Simulation summary

At the r²SCAN+rVV10 level, orthorhombic FeSi₂(201) covered by rhombohedral RbYS₂(10-14) shows a work of separation of 1.10 J m⁻², a shortest interatomic distance across the interface of 2.18 Å and an interface dipole Δ of -1.58 eV.
According to r²SCAN+rVV10, cubic InP(110) covered by orthorhombic NbB(010) (remark: this method failed a lab check: work of separation) has a work of separation of 2.98 J m⁻².
According to r²SCAN+rVV10, orthorhombic As₂O₅(100) covered by tetragonal NaMgAs(101), fit 2 has a work of separation of 2.42 J m⁻², a shortest interatomic distance across the interface of 1.96 Å and an interface dipole Δ of -3.40 eV.
According to r²SCAN+rVV10, rhombohedral MgCN₂(01-12) covered by hexagonal Na₃P(10-11) has a work of separation of 0.392 J m⁻², a shortest interatomic distance across the interface of 2.44 Å and an interface dipole Δ of -0.667 eV.
According to r²SCAN+rVV10, orthorhombic GdScO₃(110) covered by cubic TaIr₃(111), fit 2 (remark: this method failed a lab check: work of separation) has a work of separation of 2.28 J m⁻².
At the r²SCAN+rVV10 level, rhombohedral NdAlO₃(11-20) covered by bixbyite Lu₂O₃(110) shows a work of separation of 1.77 J m⁻², a shortest interatomic distance across the interface of 2.11 Å and an interface dipole Δ of -1.64 eV.
According to r²SCAN+rVV10, CuPd(110) on N-ended MoN(11−20) (δ-MoN structure) has a work of separation of 2.06 J m⁻², an adhesion energy W_ad (capped at twice the metal's surface energy) of 2.06 J m⁻², a wetting angle θ of 86.9 degrees and a vertical distance across the interface of 0.998 Å.
According to r²SCAN+rVV10, 3C-Ag(100) covered by cubic BaMoO₃(100) has a work of separation of 1.42 J m⁻², a shortest interatomic distance across the interface of 2.42 Å and a contact potential difference (CPD) of -1.01 eV.
At the r²SCAN+rVV10 level, cubic Ge(110) covered by triclinic Te₃SeO₈(001), fit 2 shows a work of separation of 0.467 J m⁻², a shortest interatomic distance across the interface of 1.93 Å and an interface dipole Δ of -0.951 eV.
At the r²SCAN+rVV10 level, Fm-3m LaTe(100) on R-3m CdCN2(01-12) (remark: this method failed a lab check: work of separation) shows a work of separation of 0.999 J m⁻².
According to r²SCAN+rVV10, α-CaF₂(110) covered by tetragonal Bi₂OS₂(001), fit 2 has a work of separation of 0.336 J m⁻², a shortest interatomic distance across the interface of 3.10 Å and an interface dipole Δ of 0.389 eV.
At the r²SCAN+rVV10 level, β-ZrMo₂O₈(11-1) covered by monoclinic Zn₂V₂O₇(110) shows a work of separation of 1.49 J m⁻², a shortest interatomic distance across the interface of 1.99 Å and an interface dipole Δ of -0.256 eV.